First-principles data

InAlO3 (R32) was studied in PBE+D3, where its ΔE_f equals -2.24 eV per atom.
Within MACE-MPA-0 (machine-learned potential), HfNb3C4 (Pmmn) is found to have a ΔE_f of -0.59 eV per atom.